DFT results

According to r²SCAN, a (010)-oriented surface of La6 Ru2 Zn1 [C2/m] (5.2 Å film) has a work function of 2.61 eV.

According to PBEsol+SOC, the (001) surface of SrPo [Fm-3m] (10.1 Å film) has an ionization potential of 3.73 eV.

According to PBEsol, Ga2 Ge1 S1 [I-42d] has a lattice parameter a of 5.598 Å, a c lattice constant of 11.35 Å, a density ρ of 4.560 g/cm^3, a mean NN distance of 2.428 Å and a mean separation ⟨d⟩ between sulfur and its 4 closest neighbors of 2.449 Å.

According to PBEsol, Nb substituting for U in K4BaU3O12 [Im-3m] (1 in 6) (remark: doubtful) has a total spin moment ms of the cell of 1 Bohr magnetons.

According to LDA, a (001)-oriented surface of Br4 Hg1 Tl2 [C2/m] (22.2 Å film) has a computed minimum vertical band gap of 1.961 eV.

According to r²SCAN, a neutral N-site vacancy (V_N) (next to 3 Nb and 3 Ti) in N3 Nb1 Ti1 W1 [P3m1] (24-atom cell) has an electronic density of states near the Fermi level (within about 0.4 eV) of 0.363 states/eV per atom.

At the PBEsol level, a (010)-oriented surface of Bi1 Cl1 O2 Sr1 [P2_1/m] (8.4 Å film) shows an ionization potential of 5.49 eV.

At the HSE06 level, a (110)-oriented surface of Ni8 P1 [I4/mmm] (10.3 Å film) (remark: doubtful: the cells may be in different spin or electronic states, so their differences needn't come from the stated change) shows a total magnetic moment per atom of 0.70 μB/atom.

According to r²SCAN, a (010)-oriented surface of V9 W1 [P2_1/m] (4.2 Å film) has a mean NN distance of 2.383 Å, a film thickness measured between the outermost atomic centers of 2.067 Å and a shortest interatomic distance d_min of 2.354 Å.

According to r²SCAN, a neutral Ge-on-Ga antisite in Ga6Ge5 [R-3c] (44-atom cell, Ga-rich) (remark: doubtful) has an E_f of 0.72 eV.

At the EV93 level, substitutional Sb on the Se site (Sb_Se) in Al1 Ga3 Se1 Te5 [Cm] (1 in 5) shows a total spin moment ms of the cell of 1 Bohr magnetons and a largest single-site spin moment (m_max) of 0.327 Bohr magnetons.

At the HSEsol level, Pb6 Se3 Sn2 Te5 [Amm2] shows a computed energy separation between the highest filled and lowest empty states of 0.156 eV.